DFT results

Formula; Space group; Method; Result; expt.
Mg2AgIn; No. 123; DFT-r2SCAN; "mean Bader charge on magnesium atoms 1.51 e; mean Bader charge on silver atoms -1.48 e; mean Bader charge on indium atoms -1.54 e"; -
La2Pd3ZnAl4; No. 115; DFT-r2SCAN; "average Bader volume per La atom 22.3 Å3; average Bader volume per Pd atom 29.5 Å3; average Bader volume per Zn atom 20.8 Å3; average Bader volume per Al atom 11.1 Å3"; -
V2O5; No. 9; DFT-r2SCAN; "rigidity modulus 24.9 GPa; Young's modulus 59.7 GPa; ν 0.20; ρ 3.21 g/cm^3; K 19.5 GPa; universal anisotropic index 4.9"; "V2O5 (Pmmn): bulk modulus = 50 GPa; V2O5 (shcherbinaite, Pmmn): density = 3.36 g/cm³ (synthetic)"
CsYMnBr6; No. 149; DFT-HSE06; calculated bandgap 4.82 eV; -
Sr2GaSbTe5; No. 36; r²SCAN+rVV10; energy separation between the two highest valence bands 0.44 eV; -
BaMg2AgGe; No. 107; DFT-r2SCAN; "absorption cross section per particle volume (C_abs/V) for a small sphere immersed in water, 400 to 700 nm 17 μm²/μm³; absorption cross section per particle volume (C_abs/V) for a small sphere immersed in water, 700 to 1350 nm 6.1 μm²/μm³"; -
LiVO(PO4); No. 2; r²SCAN+U shifted to the HSE06 gap; "long-wavelength refractive index 1.86; high-frequency dielectric constant ε∞ 3.46; real refractive index (589 nm) 1.90; birefringence Δn at long wavelengths 0.213; birefringence (λ = 589 nm) 0.236; Abbe number Vd 29"; -
ZrO2; No. 85; DFT-r2SCAN; energy separation between the two highest valence bands 0.00 eV; -
NaYMnWO6; No. 4; r²SCAN+U; energy offset ΔE to the next same-spin valence band 0.00 eV; -
CoSbS; No. 29; DFT-r2SCAN; "S 3p PDOS per atom integrated over occupied states 4.5; sulfur 3p band centre (filled states only, valence band top at zero) -4.08 eV"; -
MgGa2; No. 55; DFT-r2SCAN; "mean Bader charge on magnesium atoms 1.57 e; mean Bader charge on gallium atoms -0.78 e"; -
Sr4SbAs2; No. 122; r²SCAN+rVV10; "Sb 5s PDOS per atom integrated over occupied states 1.8; centroid of the occupied Sb 5s PDOS (EF = 0) -7.99 eV; Sb 5p PDOS per atom integrated over occupied states 4.7; centroid of the occupied Sb 5p PDOS (EF = 0) -1.01 eV; As 4s PDOS per atom integrated over occupied states 1.8; centroid of the occupied As 4s PDOS (EF = 0) -9.09 eV"; -
Nb2Zn; No. 136; DFT-r2SCAN; "absorptive part of the interband relative permittivity at 3 eV 16; absorptive part of the interband relative permittivity at 5 eV 11"; -
K2CdZr3S8; R3m; DFT-HSE06; calculated bandgap 1.99 eV; -
ZrPd4Au7; No. 2; DFT-r2SCAN; heat of formation -0.28 eV per atom; -
TlHPO3; No. 14; r²SCAN shifted to the HSE06 gap; "long-wavelength refractive index 1.82; high-frequency dielectric constant ε∞ 3.30; real refractive index (589 nm) 1.85; birefringence Δn at long wavelengths 0.019; birefringence (λ = 589 nm) 0.019; Abbe number Vd 31"; -
Cs4Ni3F10; No. 64; DFT-HSE06; calculated bandgap 6.22 eV; -
ThIr2Si2; No. 129; DFT-r2SCAN; heat of formation -1.16 eV per atom; -
PbFeBr5; C2/c; DFT-HSE06; "maximum absolute local magnetic moment on Fe (atomic-sphere integration) 3.92 μ_B; maximum absolute local magnetic moment on Br (atomic-sphere integration) 0.13 μ_B"; -
Ti4IrC2; No. 63; DFT-r2SCAN; "nearest-neighbour Ti–C distance 2.12 angstrom; nearest-neighbour Ti–Ir distance 2.49 angstrom"; -
FeIn2Te4; I-4; r²SCAN+rVV10; "average Bader volume per Fe atom 16.7 Å3; average Bader volume per In atom 24.4 Å3; average Bader volume per Te atom 42.1 Å3"; -
RbRhSeS; R3m; DFT-r2SCAN; "Se-site Vzz -8.64 ×10²¹ V/m²; asymmetry parameter of the electric field gradient at Se 0.00; S-site Vzz -5.11 ×10²¹ V/m²; asymmetry parameter of the electric field gradient at S 0.00; S quadrupolar coupling constant CQ (absolute value) 8.58 MHz; position of the highest-frequency peak in the sulfur NQR spectrum 4.29 MHz"; -
Ti3Al; Pmmn; DFT-r2SCAN; resistivity × MFP, worst axis 31.8 ×10⁻¹⁶ Ω m²; -
Rb2Rh2US6; No. 12; DFT-r2SCAN; U-projected spin moment magnitude from a calculation with spin-orbit coupling 1.58 μ_B; -